Within r2SCAN+rVV10, HfCp(NMe2)3 adsorbed on Co(0001), with a full layer of H in fcc hollows (coverage 1.19 per nm², intact) is found to have a smallest interatomic distance between non-bonded adsorbate H and surface Co atoms of 2.81 Å, a largest change in d(Hf–C) from the free to the adsorbed molecule of -0.067 Å, a largest change in d(Hf–N) from the free to the adsorbed molecule of 0.031 Å and a largest change in d(C–N) from the free to the adsorbed molecule of -0.010 Å.